{"formula": "orthorhombic SnPd2", "case": "point defect Pt_Sn, on 1 of 8 sublattice sites", "xc": "GGA-PBEsol", "remark": "doubtful: the average over energy may be far from the value at the Fermi level itself, and can even change the other way", "DOS within ~0.4 eV of E_F [states/eV per atom]": 0.380}